Simulation summary

α-germanium telluride in R3m, Ru interstitial by r2SCAN+rVV10 with HSE06 band edges -> unpaired-spin count for q = +1 1, unpaired-spin count for q = -1 1, unpaired-spin count for q = -2 0.00
lithium tantalate in R3c, interstitial S (Sᵢ) diffusion, rhombohedral, +2 charge state by HSE -> migration barrier in all three dimensions 0.90 eV